Simulation summary

When tetragonal KAg2CuO2 (space group I4/mmm, tetragonal) is calculated with SOGGA, the formation energy from the elements is -0.33 eV per atom. We ran PET-OMAD-S (machine-learned potential) on rhombohedral Pb7STe6 (space group R-3m, rhombohedral) and found that its formation energy from the elements is -0.39 eV per atom. We ran DFT-HSE06 on Cs3RbNa2P2 (space group P3m1) (remark: doubtful: it relaxed to a cell whose proportions differ from the given one's by over 8%) and found that its formation energy from the elements is -0.25 eV per atom. We ran DFT-PBEsol on Cs2Au2TiS4 (space group C222) and found that its formation energy from the elements is -0.99 eV per atom. We ran DFT (LDA) on rhombohedral MgZn3SeTe3 (space group R3m, rhombohedral) and found that its formation energy from the elements is -0.60 eV per atom. We ran PET-OMat-S (machine-learned potential) on tetragonal Rb2NaLiTe2 (space group P-4m2, tetragonal) and found that its formation energy from the elements is -1.03 eV per atom. When rhombohedral AuSn2 (space group R-3m, rhombohedral) is calculated with LDA+SOC, the formation energy from the elements is -0.17 eV per atom. Experimentally, AuSn2 (Pbca) has a formation enthalpy of -10.14 kcal/mol (298.15 K). We ran DFT (LDA) on trigonal ZrSnS2Te2 (space group P3m1, trigonal) and found that its formation energy from the elements is -0.75 eV per atom. When tetragonal Mg2AlNbO6 (space group I4/m, tetragonal) is calculated with DFT-PBEsol, the formation energy from the elements is -2.65 eV per atom. We ran BLYP on rhombohedral Co2PdSn4 (space group R-3m, rhombohedral) and found that its formation energy from the elements is 0.07 eV per atom. We ran SevenNet-l3i5 (machine-learned potential) on MnP (space group Cmcm) (remark: doubtful: it relaxed to a cell whose proportions differ from the given one's by over 8%) and found that its formation energy from the elements is -0.40 eV per atom. Experimentally, MnP (phase not stated) has a formation enthalpy of -96.2 kJ/mol (298 K, relative to red phosphorus). We ran DFT-r2SCAN on monoclinic InAlSb2 (space group P2/m, monoclinic) and found that its formation energy from the elements is 0.08 eV per atom.